With HSE06, we obtain for a Mn(Ga)-In(Ga) pair in wurtzite gallium nitride in P6_3mc, #186 (charge +1, spin 3/2, about C1 symmetry, nucleus: Ga with 4 N at 1.92 to 1.95 Å, 3.26 Å from the atom with the most spin) a quadrupole coupling eQVzz/h of ⁶⁹Ga of 11.3 MHz, a field-gradient asymmetry η of 0.83, a net spin on the atom (in its Voronoi cell) of 0.013 electrons, a net s spin on the atom (in its PAW sphere) of 0.004 electrons, a net p spin on the atom (in its PAW sphere) of 0.009 electrons and a net d spin on the atom (in its PAW sphere) of 0.002 electrons.